formula	space group	system	theory	remark	surface energy γ [J/m²]
Ta4NiB	No. 124	(210)-oriented surface, non-spin-polarized	r²SCAN	-	3.0
LaPt2Al2	No. 129	(100)-oriented surface	r²SCAN	-	1.3
half-Heusler YNiSb	-	(210)-oriented surface, non-spin-polarized	r2SCAN+rVV10	-	1.6
triclinic WO3	-	(010)-oriented surface	r²SCAN	-	0.7
ordered Pb4ZnHf0.25Ti0.75Nb2O12	No. 8	(110)-oriented surface	r²SCAN	perhaps lowered by a distortion	1.0
Hf2Os3Al	R-3m	(01-12) surface	r²SCAN	-	2.5
GeAs2Se4	R-3m	(0001) surface	r2SCAN+rVV10	-	0.2
Y8CoNi8Bi7	No. 216	(111)-oriented surface	r²SCAN	-	1.3
Nb5Si3N	P63/mcm	(10-11) surface	r²SCAN	-	2.3
V6CoRh	No. 200	(211)-oriented surface	r²SCAN	-	3.0
CaCu6In6	No. 71	(010)-oriented surface	r²SCAN	-	0.9
Ti8Sb	No. 148	(01-12)-oriented surface	r²SCAN	-	1.7
Be8Cd8Sn16BiP31	No. 1	(111)-oriented surface	r²SCAN	may be polar	0.8
BaZnO2	P3121	(02-21) surface	r²SCAN	-	0.9
TlAu31S16	No. 166	(02-21)-oriented surface	r²SCAN	-	0.5
Al3BN4	No. 8	(010)-oriented surface	r²SCAN	-	1.9
W3Cr5	No. 38	(101)-oriented surface	r²SCAN	-	3.2
Ba3V2O7	No. 139	(001)-oriented surface	r2SCAN+rVV10	-	0.5
I3Br	No. 2	(1-10)-oriented surface	r2SCAN+rVV10	-	0.1
CrMn8Ni9Al18	No. 12	(111)-oriented surface	r²SCAN	-	1.9
Ba17SrCr12S36	No. 5	(010)-oriented surface	r²SCAN	perhaps lowered by a distortion	0.7
Sr2GdTaO6	P21/c	(001) surface	r²SCAN	-	1.2
Gd4O4(BO3)Cl	P21/c	(100) surface	r²SCAN	-	0.7
Cd15Be8NbO24	P1	(010) surface	r²SCAN	-	0.7
Ca3Ag2Al7	No. 166	(10-11)-oriented surface	r²SCAN	-	1.0
ordered Ca2Ge0.5Si0.5O4	No. 216	(111)-oriented surface	r²SCAN	-	1.2
KAg2In3	No. 191	(11-20)-oriented surface	r²SCAN	-	0.5
La27WPt17	No. 1	(011)-oriented surface	r²SCAN	-	0.8
ZrNBr	R-3m	(0001) surface	r2SCAN+D4	-	0.1
BaLaCuTe3	No. 62	(001)-oriented surface	r²SCAN	-	0.4
petzite Ag3AuTe2	-	(211)-oriented surface	r2SCAN+rVV10	perhaps lowered by a distortion	0.5
BaTi2O5	No. 5	(001)-oriented surface, alt. termination	r²SCAN	-	1.0